C13H13N3OS (space group P21) by r2SCAN+rVV10 shifted to the HSE06 gap -> zero-frequency electronic refractive index 2.00, high-frequency dielectric constant 4.00, refractive index n (λ = 589 nm) 2.18, zero-frequency electronic birefringence Δn(0) 0.164, Δn at 589 nm 0.203, Abbe number 5.0